Simulation summary

According to r2SCAN-D4/SMD//B3LYP-D4 with 12 explicit outer waters, the aqueous equilibrium [Ce(C2O4)(H2O)6]⁺ ⇌ [Ce(C2O4)(OH)(H2O)4] + H2O + H⁺ (ligand, in any protonation state: oxalate) (remark: the same calculation in ωB97M-V/SMD missed its lab check; the method's mean absolute error on like measurements is 2.6 log units; Ce's f orbital was held fixed, which can move it by several kJ/mol) has a negative base-10 logarithm of the acid dissociation constant at 25 °C of 5.1.
At the ωB97X-D3(BJ) level, gaseous MoCp⁺ (triplet, cation of: (cyclopentadienyl)molybdenum) shows a shortest Mo–C bond length (central atom to ligand) of 2.142 Å and a maximum Mo–C distance (central atom to ligand) of 2.266 Å.
At the r2SCAN+rVV10 level, the reaction AlI3* → Al vacancy + AlI3(g) at a top Al atom (originally bonded to 3 O and 3 F) on F-terminated α-Al$_2$O$_3$(0001) (15.3 F/nm²) (1.37 nm² surface cell) (remark: not checked against measurements) shows a desorption energy (E$_{des}$) of the etch product of 0.91 eV.
According to PBEsol ΔSCF on r2SCAN+rVV10 geometries, a surface Mo atom (bonded to O and 10 Mo, and to N of the adsorbate; 1.0 Å below the adsorbate-free surface's top heavy atom) beside intact adsorbed aniline on 0.5 ML O(3-fold hollow)/Mo(110)-(2×1) (0.89 nm⁻² coverage) (remark: its lab check passed, but had no case like this) has a Mo 3d5/2 core-level binding energy relative to E$_F$ (calibrated against one experimental peak) of 228.08 eV and a ΔE$_B$(Mo 3d5/2) relative to the substrate line of 0.18 eV.
According to r2SCAN on HSE06 geometries, a pair made of a P-on-N substitution and the H interstitial in gallium nitride (charge 0, spin 1/2, about Cs symmetry, nucleus: Ga with 3 N at 1.93 to 1.94 Å and 1 P at 2.27 Å, 3.95 Å from the atom with the most spin) (remark: this charge is never the stable one; the isotropic part lacks core polarization; in a test radical the isotropic part was over 25% off the all-electron value) has a gallium-69 contact hyperfine constant of 689 MHz and a ⁶⁹Ga anisotropic hyperfine parameter b (A∥ = a + 2b) of 47.4 MHz.
At the DFT (r2SCAN) level, a Mn-on-B substitution in boron nitride (F$\bar{4}$3m) (ground-state structure at each charge state q) (remark: not checked against measurements) shows an isotropic elastic dipole in charge state -1 with the Fermi level at the VBM (positive for lattice expansion) of 28.5 eV.
According to HSE06 on r2SCAN geometries, an O atom (bonded to 1 In and 2 Zn; to 1 In and 3 Zn without the defect; 2.40 Å from the defect) at an O vacancy (charge 0; the missing O was bonded to 1 In, 1 Ga and 1 Zn; nearest metals Ga at 1.4 Å, Zn at 1.5 Å, In at 2.8 Å, Ga at 3.3 Å and Zn at 3.5 Å) in In-Ga-Zn oxide (amorphous, 1:1:4 metal atomic ratio) (remark: such values missed their lab check; a learned potential made the glass) has a ¹⁷O quadrupolar coupling constant C_Q of 4.95 MHz.
At the rev-vdW-DF2//r2SCAN+rVV10 level, W(CO)$_6$/hydroxylated m-HfO$_2$($\bar{1}$11), OH density 2.3 nm⁻² terminal and 2.3 nm⁻² bridging (0.76 intact molecules per nm²) (remark: not checked against measurements; a bond of the surface opens) shows a binding energy to the surface (negative if bound) of -0.80 eV.
At the PW6B95-D3(BJ)//ωB97X-D3(BJ) level, the gas-phase insertion Si(CH3)3(N(CH3)2) + SiCl2 → CH3N(CH3)Si(CH3)2SiCl2CH3 shows a ΔH$_r$(T = 298 K) of -155.2 kJ mol⁻¹.
According to r2SCAN+rVV10, polar orthorhombic (Pca2_1) Hf$_{0.5}$Zr$_{0.5}$O$_2$, Gd on 12.5% of cation sites, Ge on 6.25% of cation sites, compensating O vacancies on 3.12% of O sites (σ = 0, single SQS configuration, Hf$_{13}$Zr$_{13}$Gd$_4$Ge$_2$O$_{62}$) has a volume per cation of 34.25 Å3 and an average anion off-centring along the polar direction, relative to the fluorite sites of 0.229 Å.
At the r2SCAN + Landauer transport level, O_i at the asymmetric 64° GB (8 $\bar{9}$ 1 12)/(3 2 $\bar{5}$ $\bar{1}$8), hcp Ru (site 47 of 159, sorted from most to least stable with an ML potential, 0.8 solute atoms nm⁻²) (remark: this method missed its lab check on pure metals' clean boundaries) shows an increase in resistance-area product over the clean boundary of 0.023 fΩ m², an area-normalized resistance of 0.715 fΩ m², an average electron reflection coefficient, incident from the (8 $\bar{9}$ 1 12) grain of 54.3 %, an average electron reflection coefficient, incident from the (3 2 $\bar{5}$ $\bar{1}$8) grain of 56.2 % and an area-normalised Landauer conductance, G/A of 0.7727 ×10¹⁵ S/m².
At the r2SCAN+rVV10 level, Be-substituted rocksalt MgO (2 Be_Mg per 16-f.u. cell) ((001)-oriented film epitaxially constrained to the NbN lattice, one special quasirandom structure, space group P1) (remark: not checked against measurements) shows an O contribution to the valence band maximum of 0.98, a normalised weight w_O at the conduction band edge of 0.51, a normalised weight w_Mg at the conduction band edge of 0.42 and a normalised weight w_Be at the conduction band edge of 0.07.
At the RPBE + transition-state theory with r2SCAN vibrations level, Sc vacancy in Al2Sc (Fd-3m) (remark: the same calculation in r2SCAN missed its lab check on diffusion in compounds) shows a log10 of the defect diffusion coefficient in cm²/s at 300 °C of -9.5.
At the r2SCAN+rVV10 level, the etch step (*Si)(*SiH)SiF2 + H2O2(g) → (*Si)SiF2(OH) + *SiH(OH) (H2O2 breaking the Si-Si chain bond; once the site has reacted with 1 HF) on Si(110), with one H on each top Si atom (1.25 nm² cell) (remark: not checked against measurements) shows a reaction energy ΔE$_r$ (product relative to isolated reactants) of -4.92 eV and a ΔE$_{rxn}$ (separated reactants → product, best site found) of -5.01 eV.
At the RPBE on rescaled rev-vdW-DF2 geometries level, a single Hf-for-Ni substitution 0.3 Å under the mixed Ni–Si termination of NiSi(111) (indexed with b < a < c, Hf off-site after relaxation) (remark: the same calculation in rev-vdW-DF2 missed its lab check on pure metals) shows a Hf-on-Ni substitutional formation energy E$_{form}$ with chemical potentials from the elemental solids (Ni ferromagnetic) of 0.30 eV.
At the one-shot HSE06 on r2SCAN+rVV10 orbitals and geometries level, a free-standing (100) film of 2 cation layers cut from body-centred tetragonal (P42/mnm) AlN (indexed on a 5.3 × 5.3 × 3.1 Å cell, bare) (remark: not checked against measurements; the film left that phase as it relaxed, and what it became depends on the search; the k-mesh can miss a band edge) shows an ionization energy averaged over both surfaces of 6.51 eV, an electron affinity χ (two-surface average) of 1.40 eV and a computed bandgap (counting any surface states) of 5.11 eV.
According to B2GP-PLYP-D3(BJ)//ωB97X-D3(BJ), gaseous CdO (name: cadmium monoxide) (remark: not checked against measurements; the neutral has a lower form) has an EA_ad of 2.04 eV.
At the LAK + Boltzmann transport with a constant mean free path level, SrAu$_2$Al$_2$ (P4/nmm) (after r2SCAN structural relaxation) (remark: not checked against measurements) shows a transverse Lorentz-force magnetoresistance Δρ/ρ (mean over three axes, B × MFP = 100 T nm) of 2.8 %, a transverse Lorentz-force magnetoresistance Δρ/ρ (mean over three axes, B × MFP = 1000 T nm) of 87 %, an orbital Δρ/ρ (B ∥ I, three-axis average, Bℓ = 100 T nm) of 1.3 % and an orbital Δρ/ρ (B ∥ I, three-axis average, Bℓ = 1000 T nm) of 18 %.
According to transition-state theory on HSE06-D3(BJ)//r2SCAN+rVV10 with a CCSD(T) cluster correction, the etch step (*O)3GeF + H2O(g) → (*O)2GeF(OH) + *OH (H2O breaking the Ge-O back bond; Ge in place of the reacting Si atom) on α-cristobalite SiO2(101) with 4.9 single silanols per nm² (1.63 nm² cell) (remark: r2SCAN+rVV10 missed its lab check on barriers; a higher saddle may lie on the way) has a decadic logarithm of the barrier-crossing frequency per vacant site in s⁻¹ from the gas at 1 Torr and 25 °C of -14.2, a decadic logarithm of the barrier-crossing frequency per vacant site in s⁻¹ from the gas at 1 Torr and 250 °C of -7.4, a decadic logarithm of the barrier-crossing frequency per vacant site in s⁻¹ from the gas at 1 Torr and 600 °C of -3.6, a decadic logarithm of the barrier-crossing rate constant in s⁻¹ from the adsorbed state at 25 °C of -13.9, a decadic logarithm of the barrier-crossing rate constant in s⁻¹ from the adsorbed state at 250 °C of -2.9 and a decadic logarithm of the barrier-crossing rate constant in s⁻¹ from the adsorbed state at 600 °C of 3.0.
According to rev-vdW-DF2 on r2SCAN+rVV10 geometries, single Li atom on a freestanding hexagonal-phase SiO$_2$ bilayer, pristine (remark: the same calculation in r2SCAN+rVV10 missed its lab check) has a maximum binding energy over all sites, relative to the free atom (positive = bound) of 0.51 eV and a penetration transition-state energy vs. free atom of 0.13 eV.
At the r2SCAN+rVV10 level, one Pb atom on free-standing pristine monolayer InSe (where it lands) shows a net atomic charge of Pb from Bader analysis of 0.88 e, a μ_Pb (Hirshfeld) of 0.00 μB, a total magnetic moment of 0 μB and a shortest Pb-Se distance of 2.75 Å.
According to ωB97M-V/SMD//B3LYP-D4, the wet chemical oxidation of the Ge-Si bond in SiGe (cluster model GeHF$_2$-SiH$_3$) by aqueous H$_2$O$_2$ (microsolvated by 3 additional H2O, c(etchant) = 1 mol/L, oxidation in multiple steps) (remark: this method missed its lab check; in ωB97M-V/SMD it lies below a neighboring minimum, so is no barrier from that side) has a G(TS1) − G(separated reactants) for Si–O bond formation with H transfer at 25 °C of 44.8 kJ mol⁻¹ and a relative Gibbs energy of TS2 (Ge-Si cleavage and H transfer, 25 °C, separated reactants = 0) of 44.5 kJ mol⁻¹.
At the ωB97X-D3(BJ) level, the gas-phase abstraction Cu(iPr-amd) + CH3 → Cu(CH3CH(CH2)NC(CH3)NCH(CH3)CH3) + CH4 (iPr-amd: N,N'-diisopropylacetamidinate) shows an internuclear separation of the reacting C–H bond in the first reactant of 1.10 Å, a MBO(C–H) for the reacting bond in the first reactant of 0.97, a Hirshfeld charge of Cu in the first reactant of 0.36 e and a Hirshfeld partial charge on C at the reaction center of the first reactant of -0.13 e.
According to DFT (r2SCAN), a Ge-on-Si substitution in beta-silicon nitride (charge state -2) (remark: such values missed their lab check) has a ΔE$_B$(N 1s) w.r.t. perfect bulk (initial-state approx., 1 atom, 3.6 Å from defect center) of -0.80 eV, a ΔE$_B$(N 1s) w.r.t. perfect bulk (initial-state approx., 1 atom, 3.7 Å from defect center) of -1.17 eV, a ΔE$_B$(Si 2p) w.r.t. perfect bulk (initial-state approx., 1 atom, 3.7 Å from defect center) of -1.90 eV and a ΔE$_B$(N 1s) w.r.t. perfect bulk (initial-state approx., 1 atom, 5.2 Å from defect center) of -1.20 eV.
At the DFT (r2SCAN) level, a Mn-on-Si substitution in 4H-silicon carbide (P6$_3$mc) (Si_h site, net magnetic moment 4 μB when the charge is -1 and 5 μB when it is -2) (remark: this method missed its lab check) shows a (−/2−) CTL above the VBM of 1.96 eV and a (−/2−) CTL below the CBM of 0.65 eV.
According to DFT (r2SCAN), a pair made of an Al-on-Ga substitution and the F interstitial in IGZO (P2/m) (host with row-type Ga–Zn order, defect in charge state q = -1) (remark: such values missed their lab check) has an initial-state O 1s core-level shift (CLS) in binding energy vs. pristine bulk, mean over 2 atoms 1.9 Å from the defect centre of -1.23 eV, a ΔE$_B$(O 1s) w.r.t. perfect bulk (initial-state approx., 1 atom, 2.0 Å from defect center) of -0.61 eV, a ΔE$_B$(O 1s) w.r.t. perfect bulk (initial-state approx., 1 atom, 2.5 Å from defect center) of -0.54 eV, a ΔE$_B$(O 1s) w.r.t. perfect bulk (initial-state approx., 1 atom, 2.8 Å from defect center) of -0.60 eV, an initial-state ΔE$_B$(O 1s), defective minus perfect crystal, for a single atom 3.1 Å from the defect centre (lower signed value of 2 site types there) of -0.82 eV and an average initial-state O 1s core-level shift (CLS, binding-energy scale) from pristine bulk for 2 atoms in the shell 3.1 Å from the defect center, higher in value of the shell's 2 environments of -0.39 eV.
According to r2SCAN on r2SCAN+rVV10 geometries, one HCl molecule in Si$_{32}$P$_4$O$_{74}$ supercell representing PSG with Si/P = 8 (bottleneck of one cell, ring = 8 Si + 2 P + 10 O, d(bottleneck center–nearest atom) = 2.03 Å in the unperturbed host, guest–host d$_{min}$ = 1.36 Å for H···O) (remark: not checked against measurements; the glass is a bond-switching model; for the intact gas, which may also react with the glass) has an energy barrier for permeation from the gas phase to the highest saddle point on the most favourable path through the glass of 0.86 eV and a diffusion barrier (highest point on the lowest-barrier path through the glass, relative to the lowest-energy site) of 1.10 eV.
According to LAK on r2SCAN geometries, an In atom (bonded to 5 O and 1 H; to 6 O without the defect; 2.23 Å from the defect) at an O vacancy holding one H (charge -1; as H on metal; the missing O was bonded to 3 In and 1 Zn; nearest metals In at 2.2 Å, In at 2.2 Å, Zn at 2.3 Å, In at 2.3 Å and Ga at 3.2 Å) in amorphous In-Ga-Zn oxide (In:Ga:Zn = 4:2:3) (remark: such values missed their lab check, which had only other elements; a learned potential made the glass; it may ionize in a larger cell; metals trap two of the electrons, and in HSE06 such forms are almost never as stable as charge +1) has a ¹¹⁵In nuclear quadrupole coupling constant (C_Q) of 260 MHz.
At the B2GP-PLYP-D3(BJ)//ωB97X-D3(BJ) level, the SH⁻ + B DEA channel of gaseous B(SH) (remark: not checked against measurements) shows an E$_{th}$ (thermochemical, 0 K) of 1.82 eV.
According to scalar-relativistic Hartree-Fock, the O–Tc pair (neutral atoms, isolated) (lowest electronic state found, head-on collision, vs. center-of-mass energy) (remark: not checked against measurements) has a r$_{min}$ at 1 eV of 1.449 Å, a r$_{min}$ at 3 eV of 1.384 Å, a r$_{min}$ at 10 eV of 1.218 Å, a r$_{min}$ at 30 eV of 1.035 Å, a r$_{min}$ at 100 eV of 0.826 Å and a r$_{min}$ at 300 eV of 0.644 Å.
According to ωB97X-D3(BJ), gaseous GeHI3 (name: triiodogermane) has a distance between Ge and H of 1.525 Å, a distance from the germanium centre to a ligand iodine atom of 2.470 Å, a narrowest H–Ge–I angle of 109 degrees, a maximum H-Ge-I angle of 110 degrees, a minimum I-Ge-I angle of 109 degrees and a widest I–Ge–I angle of 110 degrees.
According to TASK on r2SCAN geometries, 4H-SiC (P63mc) with B on 2.78% of the Si sites (1.3×10²¹ cm⁻³) (periodic array of neutral dopants, site beside 4 C (hexagonal), at the undoped r2SCAN lattice, site symmetry 3m, no spin-orbit coupling) (remark: not checked against measurements; another form is close in energy, and other methods may prefer it) has a cell volume times rms matrix element of the dopant potential between valence states separated by 0.79 Å⁻¹ and lying 0.27 eV from the band edge of 59 eV Å³.